Calculations on a scandium dopant on a zirconium site neighboring the oxygen vacancy in monoclinic zirconium(IV) oxide (charge 0, spin 1/2, on the O site with 3 Zr at a mean 2.09 Å, about C1 symmetry, nucleus: O with 4 Zr at 2.16 to 2.28 Å, 2.21 Å from the atom with the most spin) with PBEsol on HSE06 geometries yield a ¹⁷O isotropic hyperfine coupling constant of -5.13 MHz, a ¹⁷O dipolar hyperfine coupling T (A∥ = a_iso + 2T) of -1.34 MHz, an e²qQ/h for ¹⁷O of -0.53 MHz and an atomic spin population (Voronoi partitioning) of 0.010 electrons.